DFT results

According to LAK on r2SCAN geometries, an O atom (neighbours Ga at 1.86 Å (which has 4 O), Ga at 1.91 Å (3 O), In at 2.13 Å (5 O); 2.87 Å from the defect) at an O vacancy (charge +1; the missing O was bonded to 2 Ga and 1 Zn; nearest metals Ga at 1.8 Å, Zn at 2.0 Å, In at 2.5 Å, Ga at 3.0 Å and Zn at 3.2 Å) in amorphous indium gallium zinc oxide with an atomic ratio of In:Ga:Zn = 2:3:1 (remark: a learned potential made the glass; it may ionize in a larger cell; this form is never the stable one in HSE06) has an integrated s spin density within the atom's PAW sphere of 0.011 electrons and an atomic p spin population (PAW sphere) of 0.048 electrons.
According to r2SCAN meta-GGA, a Ga atom (neighbours O at 1.88, 1.89, 1.89 and 1.90 Å; nearest metal Ga at 2.96 Å; 2.02 Å from the defect) at an O vacancy holding one H (charge 0; as H on metal; the missing O was bonded to 3 Ga; nearest metals Ga at 1.7 Å, Ga at 1.8 Å, Ga at 2.0 Å, Ga at 3.2 Å and Ga at 3.5 Å) in gallium zinc oxide (amorphous, 5 Ga per 1 Zn) (remark: a learned potential made the glass; this form is never the stable one in HSE06) has an integrated s spin density within the atom's PAW sphere of 0.028 electrons, an atomic p spin population (PAW sphere) of 0.022 electrons and a spin-up minus spin-down d occupation in the atom's PAW sphere of 0.010 electrons.
According to r2SCAN meta-GGA, an O atom (neighbours Zn at 1.93 Å (which has 4 O), In at 2.09 Å (4 O), In at 2.13 Å (5 O); 2.8 Å from the defect) at an O vacancy (charge +1; the missing O was bonded to 2 In and 1 Ga; nearest metals Ga at 2.0 Å, In at 2.3 Å, In at 2.6 Å, Zn at 2.8 Å and In at 3.1 Å) in a-InGaZnO4 model prepared by cooling at 270 K/ps (remark: a learned potential made the glass; this form is never the stable one in HSE06) has an integrated s spin density within the atom's PAW sphere of 0.005 electrons and an atomic p spin population (PAW sphere) of 0.038 electrons.
According to r2SCAN meta-GGA, an In atom (neighbours O at 2.12, 2.13, 2.13, 2.15 and 2.16 Å; nearest metal Zn at 2.93 Å; 2.58 Å from the defect) at an O vacancy (charge +1; the missing O was bonded to 2 In and 2 Zn; nearest metals Zn at 2.1 Å, Zn at 2.2 Å, In at 2.3 Å, In at 2.6 Å and Zn at 3.3 Å) in indium zinc oxide (amorphous, 1 In per 2 Zn) (remark: a learned potential made the glass; it may ionize in a larger cell; this form is never the stable one in HSE06) has an integrated s spin density within the atom's PAW sphere of 0.002 electrons, an atomic p spin population (PAW sphere) of 0.001 electrons and a spin-up minus spin-down d occupation in the atom's PAW sphere of 0.000 electrons.
According to HSE06 on r2SCAN geometries, an In atom (neighbours O at 2.12, 2.12, 2.13, 2.17, 2.39 and 2.47 Å; nearest metal Ga at 3.19 Å; 4.44 Å from the defect) at an O vacancy (charge +1; the missing O was bonded to 3 Ga; nearest metals Ga at 1.6 Å, Ga at 1.9 Å, Ga at 2.2 Å, In at 3.2 Å and Ga at 3.7 Å) in indium gallium oxide (amorphous, 1 In per 2 Ga) (remark: a learned potential made the glass; this form is never the stable one in HSE06) has an integrated s spin density within the atom's PAW sphere of 0.005 electrons, an atomic p spin population (PAW sphere) of 0.003 electrons and a spin-up minus spin-down d occupation in the atom's PAW sphere of 0.001 electrons.
At the r2SCAN meta-GGA level, an In atom (neighbours O at 2.06, 2.07, 2.10 and 2.12 Å; nearest metal Ga at 3.18 Å; 2.13 Å from the defect) at an O vacancy (charge +1; the missing O was bonded to 2 In and 1 Ga; nearest metals Ga at 2.0 Å, In at 2.1 Å, In at 2.2 Å, Ga at 3.7 Å and In at 3.7 Å) in amorphous In-Ga oxide (In:Ga = 1:1) (remark: a learned potential made the glass; this form is never the stable one in HSE06) shows an integrated s spin density within the atom's PAW sphere of 0.031 electrons, an atomic p spin population (PAW sphere) of 0.019 electrons and a spin-up minus spin-down d occupation in the atom's PAW sphere of 0.009 electrons.
At the LAK on r2SCAN geometries level, an O atom (neighbours Ga at 1.98 Å (which has 4 O), Zn at 2.02 Å (3 O), In at 2.17 Å (5 O), In at 2.25 Å (6 O); 2.52 Å from the defect) at an O vacancy (charge +1; the missing O was bonded to 2 In and 2 Zn; nearest metals Zn at 1.9 Å, Zn at 2.0 Å, In at 2.4 Å, In at 2.5 Å and Ga at 3.3 Å) in amorphous In-Ga-Zn oxide (In:Ga:Zn = 2:1:1) (remark: a learned potential made the glass; it may ionize in a larger cell; this form is never the stable one in HSE06) shows an integrated s spin density within the atom's PAW sphere of 0.009 electrons and an atomic p spin population (PAW sphere) of 0.036 electrons.
According to r2SCAN meta-GGA, an In atom (neighbours O at 2.16, 2.17, 2.20, 2.20, 2.21 and 2.35 Å; nearest metal Ga at 3.01 Å; 4.17 Å from the defect) at an O vacancy (charge +1; the missing O was bonded to 1 In and 3 Zn; nearest metals Zn at 1.7 Å, Zn at 1.9 Å, In at 2.1 Å, Zn at 2.5 Å and Ga at 3.6 Å) in amorphous In-Ga-Zn oxide (In:Ga:Zn = 1:1:4) (remark: a learned potential made the glass; it may ionize in a larger cell; this form is never the stable one in HSE06) has an integrated s spin density within the atom's PAW sphere of 0.001 electrons, an atomic p spin population (PAW sphere) of 0.000 electrons and a spin-up minus spin-down d occupation in the atom's PAW sphere of 0.000 electrons.
At the HSE06 on r2SCAN geometries level, an In atom (neighbours O at 2.04, 2.12, 2.20 and 2.27 Å; nearest metal Zn at 2.99 Å; 2.3 Å from the defect) with the most spin in its sphere at an O vacancy (charge +1; the missing O was bonded to 1 In and 2 Zn; nearest metals Zn at 2.0 Å, Zn at 2.3 Å, In at 2.3 Å, Ga at 3.3 Å and Ga at 3.5 Å) in amorphous indium gallium zinc oxide with an atomic ratio of In:Ga:Zn = 1:1:2 (remark: a learned potential made the glass; it may ionize in a larger cell; this form is never the stable one in HSE06) shows an integrated s spin density within the atom's PAW sphere of 0.090 electrons, an atomic p spin population (PAW sphere) of 0.035 electrons and a spin-up minus spin-down d occupation in the atom's PAW sphere of 0.008 electrons.
According to r2SCAN meta-GGA, an O atom (neighbours Ga at 1.87 Å (which has 4 O), Ga at 2.03 Å (6 O), Zn at 2.11 Å (4 O), In at 2.28 Å (4 O); 4.24 Å from the defect) at an O vacancy holding one H (charge 0; as H on metal; the missing O was bonded to 1 In and 2 Ga; nearest metals Ga at 1.9 Å, In at 2.6 Å, Ga at 2.7 Å, In at 3.0 Å and In at 3.6 Å) in amorphous In-Ga-Zn oxide (In:Ga:Zn = 1:2:1) (remark: a learned potential made the glass; this form is never the stable one in HSE06) has an integrated s spin density within the atom's PAW sphere of 0.007 electrons and an atomic p spin population (PAW sphere) of 0.063 electrons.
At the LAK on r2SCAN geometries level, a Ga atom (neighbours O at 1.82, 1.86, 1.86 and 1.91 Å; nearest metal Zn at 2.82 Å; 2.09 Å from the defect) at an O vacancy (charge +1; the missing O was bonded to 2 Ga and 1 Zn; nearest metals Ga at 1.6 Å, Zn at 1.8 Å, Ga at 2.1 Å, Zn at 3.4 Å and Zn at 3.4 Å) in gallium zinc oxide (amorphous, 1 Ga per 5 Zn) (remark: a learned potential made the glass; this form is never the stable one in HSE06) shows an integrated s spin density within the atom's PAW sphere of -0.002 electrons, an atomic p spin population (PAW sphere) of -0.003 electrons and a spin-up minus spin-down d occupation in the atom's PAW sphere of 0.000 electrons.
According to LAK on r2SCAN geometries, an In atom (neighbours O at 2.06, 2.13, 2.16, 2.19 and 2.22 Å; nearest metal In at 3.22 Å; 2.58 Å from the defect) at an O vacancy holding one H (charge 0; as H on metal; the missing O was bonded to 4 In; nearest metals In at 2.1 Å, In at 2.1 Å, In at 2.6 Å, In at 2.6 Å and In at 2.9 Å) in amorphous indium gallium zinc oxide with an atomic ratio of In:Ga:Zn = 3:1:1 (remark: a learned potential made the glass; it may ionize in a larger cell; this form is never the stable one in HSE06) has an integrated s spin density within the atom's PAW sphere of 0.007 electrons, an atomic p spin population (PAW sphere) of 0.007 electrons and a spin-up minus spin-down d occupation in the atom's PAW sphere of 0.006 electrons.
At the HSE06 on r2SCAN geometries level, an O atom (neighbours In at 2.05 Å (which has 5 O), In at 2.11 Å (4 O), In at 2.16 Å (5 O), Zn at 2.42 Å (4 O); 2.49 Å from the defect) at an O vacancy holding one H (charge 0; as H on metal; the missing O was bonded to 1 In, 1 Ga and 1 Zn; nearest metals Zn at 1.9 Å, Ga at 1.9 Å, In at 2.2 Å, Ga at 3.3 Å and Ga at 3.8 Å) in amorphous indium gallium zinc oxide with an atomic ratio of In:Ga:Zn = 3:2:1 (remark: a learned potential made the glass; this form is never the stable one in HSE06) shows an integrated s spin density within the atom's PAW sphere of 0.007 electrons and an atomic p spin population (PAW sphere) of 0.066 electrons.
At the LAK on r2SCAN geometries level, a Ga atom (neighbours O at 1.82, 1.83, 1.84 and 1.86 Å; nearest metal Zn at 2.91 Å; 2.6 Å from the defect) at interstitial H (charge 0; as H on metal; nearest metals Zn at 1.7 Å, In at 2.3 Å, Zn at 2.5 Å, Ga at 2.6 Å and Ga at 3.2 Å) in amorphous indium gallium zinc oxide with an atomic ratio of In:Ga:Zn = 1:3:6 (remark: a learned potential made the glass; the structure isn't a minimum in HSE06; this form is never the stable one in HSE06) shows an integrated s spin density within the atom's PAW sphere of -0.001 electrons, an atomic p spin population (PAW sphere) of -0.002 electrons and a spin-up minus spin-down d occupation in the atom's PAW sphere of 0.000 electrons.
According to LAK on r2SCAN geometries, an In atom (neighbours O at 2.09, 2.10, 2.16, 2.19 and 2.23 Å; nearest metal Ga at 3.16 Å; 2.49 Å from the defect) at an O vacancy (charge +1; the missing O was bonded to 3 In and 1 Ga; nearest metals Ga at 1.8 Å, In at 2.4 Å, In at 2.5 Å, In at 2.6 Å and Zn at 3.0 Å) in amorphous indium gallium zinc oxide with an atomic ratio of In:Ga:Zn = 1:3:2 (remark: a learned potential made the glass; this form is never the stable one in HSE06) has an integrated s spin density within the atom's PAW sphere of 0.002 electrons, an atomic p spin population (PAW sphere) of 0.000 electrons and a spin-up minus spin-down d occupation in the atom's PAW sphere of 0.002 electrons.
According to r2SCAN meta-GGA, a Zn atom (neighbours O at 1.92, 1.92 and 2.00 Å; nearest metal Ga at 2.88 Å; 2.09 Å from the defect) at an O vacancy (charge +1; the missing O was bonded to 1 In and 2 Zn; nearest metals In at 2.0 Å, Zn at 2.1 Å, Zn at 2.2 Å, In at 3.3 Å and Ga at 3.5 Å) in amorphous In-Ga-Zn oxide (In:Ga:Zn = 3:1:2) (remark: a learned potential made the glass; this form is never the stable one in HSE06) has an integrated s spin density within the atom's PAW sphere of 0.014 electrons, an atomic p spin population (PAW sphere) of 0.023 electrons and a spin-up minus spin-down d occupation in the atom's PAW sphere of 0.009 electrons.